## K2NaUCl6 (Fm-3m)
r2SCAN results
electron effective mass: 0.47 m0

## LaSc3Lu4S12 (Pm)
PBEsol results
electron effective mass: 1.43 m0

## Cu2ZrSTe2 (C2/m)
r2SCAN results
electron effective mass: 0.94 m0

## Ce4S5O3 (P-43m)
mTASK results
remark: doubtful
electron effective mass: 3.73 m0

## Bi2PoSe2 (R3m)
vdW-DF-C09 results
remark: doubtful: the gap is so narrow that the bands may be inverted
electron effective mass: 0.26 m0

## Sr2PbF6 (Immm)
MGGAC results
electron effective mass: 0.84 m0

## TlCdSbBr6 (P312)
HLE16 results
remark: doubtful
electron effective mass: 1.99 m0

## BaSrCa2Sb2O (I4mm)
r2SCAN+rVV10 results
electron effective mass: 0.20 m0

## strontium orthogermanate (I4/mmm)
N12 results
electron effective mass: 0.43 m0

## SrIn2P2 (R-3m)
r2SCAN+D3(BJ)-ATM results
electron effective mass: 0.10 m0

## SrH2S2 (P-3m1), sheet, 1 layer
rVV10 results
electron effective mass: 0.48 m0

## Rb4SSe (P4/mmm)
r2SCAN results
electron effective mass: 0.34 m0

## NaLa2TlSe3S (Pm)
PBEsol results
remark: doubtful
electron effective mass: 0.71 m0

## KTlCdSiS4 (I222)
r2SCAN results
remark: doubtful
electron effective mass: 0.83 m0

## Cs4Rb4ZnHgBi4 (C2/m)
r2SCAN+SOC results
electron effective mass: 0.24 m0

## Sc3Ga4AlAs8 (Pm)
r2SCAN results
electron effective mass: 0.10 m0

## Al4SeS3Cl4 (P3m1)
PBEsol+D3 results
electron effective mass: 0.35 m0

## AgCd2AlS4 (I-42m)
HSE06 results
electron effective mass: 0.21 m0

## CsK2CdF5 (Immm)
PBEsol results
electron effective mass: 0.53 m0

## Hf3Zr2S2Se8 (Cm), ultrathin sheet, 1L nanosheet
HSE06+D3(BJ) results
remark: doubtful
electron effective mass: 0.42 m0

## SnGeO3 (P21/c), ultrathin sheet, 1L nanosheet
rVV10 results
electron effective mass: 0.76 m0

## Cs2K2CdAs2 (R-3m)
mBEEF results
electron effective mass: 0.32 m0

## TiP2O6F2 (P-3m1), sheet, 3 layers
r2SCAN+D3(BJ) results
electron effective mass: 1.04 m0

## MgAg2SiS4 (I-42m)
PBEsol results
electron effective mass: 0.22 m0

## LuBiO3 (Pnma)
r2SCAN results
electron effective mass: 0.70 m0

## HgZn3S2Se2 (Pmm2)
PBEsol results
electron effective mass: 0.08 m0

## NaLi2Lu3Rh3Sb3 (Imm2)
TASK results
electron effective mass: 0.30 m0

## CaGa2SiN4 (I-42m)
LDA results
electron effective mass: 0.24 m0

## InSbS (C2/m), sheet, 2 layers
HSE06+D3 results
electron effective mass: 0.22 m0

## ZrBrCl (P21/m)
mBEEF results
remark: doubtful
electron effective mass: 0.73 m0

## InGa4P2As3 (I-4m2)
r2SCAN results
electron effective mass: 0.07 m0

## fergusonite gadolinium orthoniobate
HSE06 results
remark: doubtful
electron effective mass: 1.33 m0